Computed values

DFT-PBEsol predicts that hexagonal Co$_{5}$W in P$\bar{6}$2m has an energy of formation of 0.0 eV per atom.
BEEF-vdW predicts that hexagonal Hf$_{4}$N$_{2}$AsTe in P$\bar{6}$m2 has a calculated band gap of 0.0 eV.
DFT-PBEsol predicts that wurtzite-derived MoZn$_{3}$N$_{4}$ ((001) biaxial strain, ε = -3%) (remark: without LO-TO splitting) has a top optical phonon of 855 cm⁻¹.
rev-vdW-DF2+U+SOC predicts that tetragonal Ga$_{2}$CoSe$_{4}$ in I$\bar{4}$2m has a net moment of 0.0 μB per atom.
DFT-HSE06 gives orthorhombic calcium orthogermanate (Ca$_{2}$GeO$_{4}$) in Ama2 a calculated band gap of 5.3 eV.
MACE-MPA-0 (machine-learned potential) predicts that monoclinic Ga$_{2}$PtRh$_{3}$ in P2/m ((001) biaxial strain, ε = +2%) (remark: without LO-TO splitting) has a top optical phonon of 219 cm⁻¹.
SevenNet-0 (machine-learned potential) predicts that hexagonal Cu$_{4}$NiCa in P$\bar{6}$m2 has an elastic constant C44 of 40.91 GPa, a Poisson's ratio (Hill average) of 0.327, a longitudinal speed of sound in a polycrystal of 4.857 km/s, a transverse speed of sound in a polycrystal of 2.464 km/s and an elastic Debye temperature of 335.0 K.
DFT-PBEsol gives hexagonal Al$_{3}$Pd$_{2}$Ba in P6/mmm a density of states within about 0.2 eV of the Fermi level of 0.693 states/eV per atom, a Drude plasma energy (mean over directions) of 5.633 eV, a Drude plasma energy (along c) of 6.789 eV, a resistivity times mean free path, ρλ (mean over directions) of 10.07 10⁻¹⁶ Ω m², a resistivity times mean free path, ρλ (in the basal plane) of 11.65 10⁻¹⁶ Ω m² and a resistivity times mean free path, ρλ (along c) of 7.929 10⁻¹⁶ Ω m².
DFT-r2SCAN gives rhombohedral SrKSCl in R3m an energy of formation of -2.2 eV per atom.
DFT-r2SCAN predicts that tetragonal AlGa$_{3}$P$_{4}$ in P$\bar{4}$m2 ((001) biaxial strain, ε = +1.5%) has a lattice constant a of 3.919 Å, a lattice constant c of 10.75 Å, a density of 3.621 g/cm³, a mean distance to the nearest neighbour of 2.375 Å, a shortest distance from P to its first shell of neighbours of 2.374 Å and a longest distance from P to its first shell of neighbours of 2.379 Å.
PET-OMAD-S (machine-learned potential) predicts that zincblende magnesium selenide has a volume of 26 Å³ per atom.
r2SCAN+SOC gives tetragonal Ca$_{2}$RbCsAsSb in P4mm a volume of 39 Å³ per atom.
DFT-r2SCAN gives monoclinic HgZnMgO$_{3}$ in P2/m a volume of 12 Å³ per atom.
DFT-PBEsol gives orthorhombic PtNb in Pmma (under +1.8% shear between [010] and [001]) a lowest optical phonon at the zone centre (negative if imaginary) of 90.64 cm⁻¹.
MVS gives rhombohedral SrNa$_{2}$GeBr$_{6}$ in R3 (with the lattice vectors of Na$_{2}$SrSnBr$_{6}$) a calculated band gap of 4.1 eV.
PET-OMat-S (machine-learned potential) gives KCdP in P63/mmc a bulk modulus of 28 GPa.
DFT-HSE06 predicts that D019 Ir$_{3}$Mo has an energy of formation of -0.4 eV per atom.
vdW-DF3-opt1 gives tetragonal PbHfO$_{4}$ in I4$_{1}$md a calculated band gap of 0.7 eV.
DFT-PBEsol predicts that MoSe2 in P42/mnm has a lowest optical phonon at the zone centre (negative if imaginary) of -46.76 cm⁻¹.
In the lab, PdSe2 (distorted pyrite-type orthorhombic, Pbca) at ambient pressure shows a density of 6.77 g/cm³. DFT-PBEsol predicts that 1T-palladium diselenide in P$\bar{3}$m1 (20 GPa) has a lattice constant a of 3.606 Å, a lattice constant c of 4.348 Å, a density of 8.964 g/cm³, a mean distance to the nearest neighbour of 2.441 Å, a shortest distance from Pd to its first shell of neighbours of 2.441 Å and a longest distance from Pd to its first shell of neighbours of 2.441 Å.
DFT-HSE06 gives tetragonal Be$_{2}$SSe in P$\bar{4}$m2 (-1.6% uniaxial strain parallel to [110]) a calculated band gap of 3.3 eV.
DFT-r2SCAN gives tetragonal Sn$_{2}$ZnLa in P4/nmm an energy of formation of -0.6 eV per atom.
DFT-HSE06 gives orthorhombic Li$_{2}$KF$_{3}$ in Immm an elastic Debye temperature of 467.4 K.
r2SCAN+D3(BJ) predicts that AuSbS2 in Pnma has a density of 6.869 g/cm³, a mean distance to the nearest neighbour of 2.425 Å, a lattice constant a of 6.310 Å, a lattice constant b of 3.826 Å, a lattice constant c of 15.34 Å and a mean distance from the Au site to its 4 nearest neighbours of 2.516 Å.